Relaxed structures from a DFT study of the gas-phase oxidative addition W(CO)5 + H2S → WH(SH)(CO)5

They can include metastable forms and fragments. Learned potentials proposed many of the starting structures.

A free molecule (5 C, 2 H, 5 O, 1 S and 1 W atoms, singlet), relaxed in ωB97X-D3(BJ):
14
pbc="F F F"
W 0.079 0.112 0.007
C 0.007 1.621 -1.318
O -0.03 2.479 -2.079
C 1.477 0.6 1.487
O 2.235 0.841 2.296
C 1.216 -1.448 -0.795
O 1.829 -2.312 -1.203
C -1.157 1.381 1.122
O -1.821 2.043 1.762
C -1.411 -0.7 -1.211
O -2.217 -1.189 -1.844
H 1.495 0.774 -0.746
S -0.755 -1.562 1.649
H -0.945 -2.641 0.875

The reactants' complex (5 C, 2 H, 5 O, 1 S and 1 W atoms, singlet), relaxed in ωB97X-D3(BJ):
14
pbc="F F F"
W 0.151 -0.169 -0.092
C -0.155 1.468 -1.298
O -0.318 2.375 -1.979
C -1.476 -1.098 -0.944
O -2.368 -1.621 -1.434
C 1.319 -0.993 -1.483
O 1.993 -1.467 -2.287
C 1.807 0.742 0.721
O 2.743 1.24 1.153
C 0.461 -1.81 1.115
O 0.652 -2.732 1.765
S -1.325 0.82 1.735
H -0.979 2.114 1.863
H -2.504 1.129 1.166
